r2SCAN+rVV10 gives Cu2ZnSnS4(001) with a SrH2(100) overlayer a W_sep of 1.25 J/m2, a shortest interatomic distance across the interface of 1.64 Å and a dipole potential step across the interface of -0.698 eV.
r2SCAN+rVV10 predicts that NaLuS2(0001) with a KAs(001) overlayer has a W_sep of 0.658 J/m2, a shortest interatomic distance across the interface of 2.71 Å and a dipole potential step across the interface of 0.555 eV.